crystal; case; functional; remark; result
hydroxylated α-Al2O3(0001), with 15.3 bridging OH per nm²; "surface Al atom (bonded to 5 O; 1.4 Å below the adsorbate-free surface's top heavy atom) beside the adsorbed product of the step OH* + EtSH → SEt* + H2O, coverage 0.73 per nm²"; HSE06 ΔSCF on r2SCAN+rVV10 geometries; "its lab check passed, but had no case like this; the product may have lower forms"; core-level Al 2p3/2 binding-energy shift (relative to the substrate's own line) 0.46 eV
clean Ge(100)-p(2×2) with buckled dimers; "Al atom (in C2H6Al; bonded to 2 C, and to Ge of the surface) of reacted AlMe3 (split into C2H6Al (on Ge) and CH3 (on Ge)), areal coverage of 0.78 per square nanometer"; PBEsol ΔSCF on r2SCAN+rVV10 geometries; "not checked against measurements; other products may be lower"; core-level Al 2p3/2 binding-energy shift (relative to Al bonded to 3 C in gaseous AlMe3) -1.48 eV
bare RuAl(110); "surface Al atom (bonded to 6 Ru and 4 Al, and to Br of the adsorbate; 0.1 Å below the adsorbate-free surface's top heavy atom; one of 2 alike) beside reacted SiBr4 (split into BrSi (on Ru), 2 × Br (on Al and Ru) and Br (on Ru)), coverage 1.00 per nm²"; PBEsol ΔSCF on r2SCAN+rVV10 geometries; "its lab check passed, but had no case like this; other products may be lower"; core-level Al 2p3/2 binding-energy shift (relative to the substrate's own line) 0.68 eV
AlN(0001) slab with three F adatoms per four first-layer Al atoms; "surface Al atom (bonded to 3 N and F; 1.8 Å below the adsorbate-free surface's top heavy atom; Al-N 1.86 to 1.92 Å, Al-F 1.92 Å; one of 2 alike) beside reacted HCl (split into Cl (on Al) and H (on F)), areal coverage of 1.00 per square nanometer"; PBEsol ΔSCF on r2SCAN+rVV10 geometries; "its lab check passed, but had no case like this; the slab has an unscreened polarization field; the slab's own field lowers the top's lines by roughly 0.55 eV against the substrate's; other products may be lower"; core-level Al 2p3/2 binding-energy shift (relative to the substrate's own line) 0.86 eV
bare NiAl(110); "surface Al atom (bonded to 6 Ni and 3 Al, and to F of the adsorbate; 0.1 Å above the adsorbate-free surface's top heavy atom) beside reacted ClF3 (split into Cl (on Al and Ni) and 3 × F (on Al)), coverage 1.08 per nm²"; RPBE ΔSCF on r2SCAN+rVV10 geometries; "its lab check passed, but had no case like this; other products may be lower"; core-level Al 2p3/2 binding-energy shift (relative to the substrate's own line) 0.46 eV
dried a-SiO₂ slab with a free OH coverage of 1.4 nm⁻² and strained Si exposed at the surface; "Al atom (in C4H10Al; bonded to 2 C, and to O of the surface) of reacted AlEt3 (split into C4H10Al (on O) and C2H5 (on Si)), areal coverage of 0.69 per square nanometer"; PBEsol ΔSCF on r2SCAN+rVV10 geometries; "not checked against measurements; one small patch, and a learned potential made the glass; the surface is metastable, as it has a lower form; other products may be lower"; core-level Al 2p3/2 binding-energy shift (relative to Al bonded to 3 C in gaseous AlEt3) 0.41 eV
Ir(111) with a quarter monolayer of O adsorbed at fcc hollows in a (2×2) pattern; "Al atom (in CH3AlCl; bonded to Cl and C, and to O and 2 Ir of the surface) of reacted AlMe2Cl (split into CH3AlCl (on Ir and O) and CH3 (on O)), areal coverage of 0.98 per square nanometer"; PBEsol ΔSCF on r2SCAN+rVV10 geometries; "not checked against measurements; other products may be lower"; core-level Al 2p3/2 binding-energy shift (relative to Al bonded to 2 C and Cl in gaseous AlMe2Cl, after adding the adsorbate-free surface's work function) -1.28 eV
Si(100)-(2×1), with one Cl on each dimer atom; Al atom (bonded to 3 Cl, and to Cl of the surface) of intact adsorbed AlCl3, coverage 0.85 per nm²; r2SCAN ΔSCF on r2SCAN+rVV10 geometries; not checked against measurements; "core-level Al 2p3/2 binding-energy shift (relative to Al bonded to 3 Cl in gaseous AlCl3) -2.24 eV; initial-state part of the Al 2p3/2 shift (relative to Al bonded to 3 Cl in gaseous AlCl3) -0.82 eV; final-state (screening) part of the Al 2p3/2 shift (relative to Al bonded to 3 Cl in gaseous AlCl3) -1.42 eV"
hydrogen-passivated Si₀.₅Ge₀.₅(100)-2×1 surface (one H on each dimer atom); "Al atom (in C2H6Al; bonded to 2 C, and to Ge of the surface) of reacted AlMe3 (split into C2H6Al (on Ge) and CH3 (on Si)), areal coverage of 0.82 per square nanometer"; r2SCAN ΔSCF on r2SCAN+rVV10 geometries; "not checked against measurements; one random arrangement of the alloy; other products may be lower"; "core-level Al 2p3/2 binding-energy shift (relative to Al bonded to 3 C in gaseous AlMe3) -1.69 eV; initial-state part of the Al 2p3/2 shift (relative to Al bonded to 3 C in gaseous AlMe3) 0.66 eV; final-state (screening) part of the Al 2p3/2 shift (relative to Al bonded to 3 C in gaseous AlMe3) -2.35 eV"
pristine Mo(110); "Al atom (in C2H6Al; bonded to 2 C, and to 3 Mo of the surface) of reacted AlMe2Cl (split into C2H6Al (on Mo) and Cl (on Mo)), areal coverage of 0.89 per square nanometer"; PBEsol ΔSCF on r2SCAN+rVV10 geometries; "not checked against measurements; other products may be lower"; core-level Al 2p3/2 binding-energy shift (relative to Al bonded to 2 C and Cl in gaseous AlMe2Cl, after adding the adsorbate-free surface's work function) -3.38 eV
gaseous triethylaluminium (AlEt3); Al atom (bonded to 3 C), free gas-phase molecule; PBEsol ΔSCF on r2SCAN+rVV10 geometries; its lab check passed, but lacked some of these elements; core-level Al 2p3/2 binding-energy shift (relative to Al bonded to 3 Cl in gaseous AlCl3) -3.53 eV
pristine (001) facet of C54-type TiSi₂; "Al atom (in C2H6AlCl; bonded to 2 C and Cl, and to 2 Si and 2 Ti of the surface) of reacted AlMe2Cl (inserted into a surface bond), areal coverage of 0.64 per square nanometer"; r2SCAN ΔSCF on r2SCAN+rVV10 geometries; "not checked against measurements; the thin slab distorts; the surface is metastable, as it has a lower form; other products may be lower"; "core-level Al 2p3/2 binding-energy shift (relative to Al bonded to 2 C and Cl in gaseous AlMe2Cl, after adding the adsorbate-free surface's work function) -2.98 eV; initial-state part of the Al 2p3/2 shift (relative to Al bonded to 2 C and Cl in gaseous AlMe2Cl, after adding the adsorbate-free surface's work function) 0.27 eV; final-state (screening) part of the Al 2p3/2 shift (relative to Al bonded to 2 C and Cl in gaseous AlMe2Cl, after adding the adsorbate-free surface's work function) -3.25 eV"
amorphous InGaZnO₄ bearing 6.9 OH groups per square nanometer; Al atom (bonded to 3 C, and to O of the surface) of intact adsorbed AlEt3, areal coverage of 0.86 per square nanometer; PBEsol ΔSCF on r2SCAN+rVV10 geometries; "not checked against measurements; one small patch, and a learned potential made the glass; the surface is metastable, as it has a lower form; at best metastable, as a reacted form is lower"; core-level Al 2p3/2 binding-energy shift (relative to Al bonded to 3 C in gaseous AlEt3) -2.25 eV